Simulation summary

crystal	case	theory	remark	result
reaction HCOOH* → COOH* + H* on Ru(10-15) precovered with 0.6 p-cymene per nm²	1.69 nm² cell, cymene: p-cymene	harmonic transition-state theory on RPBE//rev-vdW-DF2	the search may have missed a lower arrangement of the layer; any barrier to entering the layer is left out	log10 of the probability of reaction per impinging gas molecule at 300 °C, provided the layer does not block it -2.3
the reaction CH3CH(CH3)OH* → CH3CH(CH2)OH* + H* on Mo(110) precovered with 2.7 CH2CHCH2 per nm²	1.12 nm² cell	harmonic transition-state theory on r2SCAN+rVV10//rev-vdW-DF2	the same calculation in rev-vdW-DF2 missed its lab check on clean surfaces' barriers; any barrier to entering the layer is left out; may be too fast, as any rise to the separated fragments isn't counted	log10 of the probability of reaction per impinging gas molecule at 300 °C, provided the layer does not block it -5.7
CH3CH2I* dissociation to CH3CHI* and H* on the Ir(111) surface at a Cp precoverage of 1.9 nm⁻²	1.61 nm² of surface per periodic cell	harmonic transition-state theory on rev-vdW-DF2	this method missed its lab check on clean surfaces' barriers; the layer has a lower arrangement that the search missed; any barrier to entering the layer is left out; further bonds break past the saddle	log10 of the probability of reaction per impinging gas molecule at 300 °C, provided the layer does not block it -4.8
decomposition of surface-bound Mo(PF3)6 to surface-bound Mo(PF3)5 and PF3 on silicon-terminated tetragonal MoSi2(112)	-	harmonic transition-state theory on RPBE//rev-vdW-DF2	-	log10 of the reaction probability per gas-surface collision at 300 °C -22.3